r²SCAN gives Li5PSe4F2 [Amm2] a formation enthalpy of -1.59 eV/atom.
r²SCAN predicts that CuIrY$_{2}$ [P2$_{1}$/m] has a formation enthalpy of -0.64 eV/atom.
r²SCAN predicts that Ag$_{5}$ScCa$_{4}$ [P4/mmm] has a formation enthalpy of -0.27 eV/atom.
r²SCAN gives SrAlF5 [P212121] a formation enthalpy of -4.05 eV/atom.